crystal	case	theory	remark	intensity-weighted average harmonic wavenumber [1/cm]
α-cristobalite SiO2(101) with 4.9 NH2 per nm²	band of the rock of NH2 bonded to Si (mixed with the motion of the slab's own bonds; Si-N stretch of NH2 bonded to Si; 9 modes per cell), 1.6 nm² cell	rev-vdW-DF2	such values missed their lab check in r2SCAN+rVV10; one of several forms of this termination	900